Calculated properties

compound & system & method & remark & total electron-impact ionization cross section at 8 eV [Å²] & total electron-impact ionization cross section at 10 eV [Å²] & total electron-impact ionization cross section at 12 eV [Å²] & total electron-impact ionization cross section at 15 eV [Å²] & total electron-impact ionization cross section at 20 eV [Å²] & total electron-impact ionization cross section at 30 eV [Å²] \\
\hline
gaseous Si(NH2) & name: amidosilicon & binary-encounter-Bethe (BEB) theory on G0W0 levels//ωB97X-D3(BJ) & not checked against measurements & 0.264 & 0.770 & 1.42 & 2.53 & 4.02 & 5.83 \\
gaseous Ir(iPr-amd)(C2H4) & name: (N,N'-diisopropylacetamidinato)(ethylene)iridium & binary-encounter-Bethe (BEB) theory on G0W0 levels//ωB97X-D3(BJ) & not checked against measurements & 0.891 & 2.82 & 5.00 & 9.82 & 19.2 & 32.1 \\
gaseous AlMe(OMe) & name: methoxo(methyl)aluminium & binary-encounter-Bethe (BEB) theory on G0W0 levels//ωB97X-D3(BJ) & not checked against measurements & 0.0681 & 0.418 & 0.940 & 2.21 & 4.82 & 8.35 \\
gaseous Te(iPr)2 & name: diisopropyltellurium & binary-encounter-Bethe (BEB) theory on G0W0 levels//ωB97X-D3(BJ) & not checked against measurements & 0.229 & 1.15 & 2.49 & 5.24 & 10.7 & 18.2 \\
gaseous Ir(NMe2)2 & name: bis(dimethylamido)iridium & binary-encounter-Bethe (BEB) theory on G0W0 levels//ωB97X-D3(BJ) & not checked against measurements & 0.106 & 1.49 & 3.24 & 6.11 & 11.7 & 19.3 \\
gaseous Cu(acac)(py) & name: (acetylacetonato)(pyridine)copper & binary-encounter-Bethe (BEB) theory on G0W0 levels//ωB97X-D3(BJ) & not checked against measurements & 0.163 & 0.987 & 2.35 & 5.48 & 12.2 & 22.4 \\
gaseous AlMe2(NH3) & name: amminedimethylaluminium & binary-encounter-Bethe (BEB) theory on G0W0 levels//ωB97X-D3(BJ) & not checked against measurements & 0.669 & 1.37 & 2.27 & 4.11 & 7.23 & 11.3 \\
gaseous TaCl3I & name: trichloroiodotantalum & binary-encounter-Bethe (BEB) theory on G0W0 levels//ωB97X-D3(BJ) & not checked against measurements & 0.0845 & 0.335 & 1.10 & 4.11 & 9.33 & 15.6 \\
gaseous Sc(OMe)2 & name: dimethoxoscandium & binary-encounter-Bethe (BEB) theory on G0W0 levels//ωB97X-D3(BJ) & not checked against measurements & 0.576 & 1.03 & 1.94 & 3.36 & 6.34 & 10.4 \\